PBEsol predicts that tetragonal Au2NiFe (P4mm) has a lowest optical phonon at the zone centre (negative if imaginary) of 65.88 cm⁻¹. SevenNet-0 (machine-learned potential) gives hexagonal MgHf4N2Se (P-6m2) a lowest optical phonon at the zone centre (negative if imaginary) of 34.73 cm⁻¹. PET-OMAD-S (machine-learned potential) predicts that tetragonal Au2PBi (I-42d) has a lowest optical phonon at the zone centre (negative if imaginary) of 30.19 cm⁻¹. MACE-MPA-0 (machine-learned potential) predicts that monoclinic GaRuO4 (P2_1/c) has a lowest optical phonon at the zone centre (negative if imaginary) of 115.7 cm⁻¹. PBEsol predicts that orthorhombic Ag3ClI2 (Imm2) has a lowest optical phonon at the zone centre (negative if imaginary) of 21.15 cm⁻¹. HSE06 gives orthorhombic Cd3Ti5 (Cmmm) a lowest optical phonon at the zone centre (negative if imaginary) of -47.66 cm⁻¹. PBEsol gives orthorhombic Mo5Hf (Cmmm) a lowest optical phonon at the zone centre (negative if imaginary) of 153.9 cm⁻¹. PBEsol predicts that cubic Sn4Pt5Ag3Zr4 (P-43m) has a lowest optical phonon at the zone centre (negative if imaginary) of -55.09 cm⁻¹. PET-OMAD-S (machine-learned potential) predicts that triclinic AlInCu2SSe3 (P1) has a lowest optical phonon at the zone centre (negative if imaginary) of 56.01 cm⁻¹. MACE-MPA-0 (machine-learned potential) gives tetragonal NiRu2HfGe2 (P-4m2) a lowest optical phonon at the zone centre (negative if imaginary) of 35.25 cm⁻¹. PET-OMat-S (machine-learned potential) predicts that monoclinic MgHgCd2Te4 (Cm) has a lowest optical phonon at the zone centre (negative if imaginary) of 23.05 cm⁻¹. PET-OMat-S (machine-learned potential) gives Cu2SnSb (P-6m2) a lowest optical phonon at the zone centre (negative if imaginary) of 89.10 cm⁻¹.